{"compound": "B3 magnesium telluride", "method": "Meep, on r²SCAN with the gap of HSE06", "wire-grid polarisation extinction ratio for 193 nm light [dB]": 27.7, "pass-axis transmittance of the wire grid at 193 nm [%]": 28}
{"compound": "Nd2Mo3O12", "space_group": "C2/c", "method": "Meep, on r²SCAN with the gap of HSE06", "wire-grid polarisation extinction ratio for 193 nm light [dB]": 43.5, "pass-axis transmittance of the wire grid at 193 nm [%]": 27}